First-principles data

| Crystal | Space group | System | Method | Remark | Result |
|---|---|---|---|---|---|
| In6P2As3Sb | P2/m | Sb(P)[0] center, periodic cell with 24 atoms | r2SCAN | - | N(E) within ~0.4 eV of E_F 0.430 states/eV per atom |
| FeSb2O6 | - | (100)-oriented film, around 9 Å in thickness | HSE06 | - | N(E) within ~0.2 eV of E_F 0.103 states/eV per atom; spin polarisation in the vicinity of the Fermi level -84.47 %; largest atomic spin magnetic moment 3.943 μ_B |
| Zr6Ti3VAg2 | I4mm | - | PBEsol+DMFT | - | largest screened d-shell local moment in the paramagnetic phase 0.743 μ_B; largest instantaneous d-shell magnetic moment 2.100 μ_B; ratio of the quasiparticle effective mass to the band mass 1.186 |
| YPd5Al | P4/mmm | Ni(Pd) center (12-fold site), sublattice concentration 1/20 | r2SCAN | - | energy of substitution 1.24 eV |
| Ba2SrFeSn2O9 | P3m1 | - | HISS | doubtful: the cell and its end members may not have kept one structure | ΔE_mix vs. P-3m1 Sr3FeSn2O9 and P-3m1 Ba3FeSn2O9 2.222 meV atom⁻¹ |
| SnGeSeTe | R3m | (11-20)-oriented surface, 10.5-Å-thick slab | LDA | - | calculated direct gap E_g,dir 0.680 eV |
| Zr2PdCu3In2 | P-4m2 | Ag(In) center, sublattice concentration 1/8 | PET-OMat-S (machine-learned potential) | - | energy of substitution 0.58 eV |
| Ti3RhZn2 | P4mm | V(Ti)[0] center (next to 9 Ti and 5 Zn), periodic cell with 24 atoms | PBEsol | - | N(E) within ~0.4 eV of E_F 0.942 states/eV per atom |
| ScZrTiAl | P4/nmm | V(Zr)[0] center, pure-element reservoirs, 32-atom supercell | PBEsol | - | E_f 2.61 eV |
| Y3AgCu2 | P4/mmm | (110)-oriented surface, 7.4-Å-thick slab | N12 | doubtful: it includes the strain energy of another functional's geometry | surface formation energy 1.22 J m⁻² |
| Hg4SSe2Te | P1 | Zn(Hg) center (next to 1 S, 1 Se and 2 Te), sublattice concentration 1/16 | HISS | - | calculated width of the largest electronic gap close to E_F 0.346 eV; calculated energy separation between the highest filled and lowest empty states 0.346 eV |
| Co | Fm-3m | Rh substituting for Co, 1 in 27 | PBEsol+DMFT | - | largest screened d-shell local moment in the paramagnetic phase 0.706 μ_B; largest instantaneous d-shell magnetic moment 1.607 μ_B |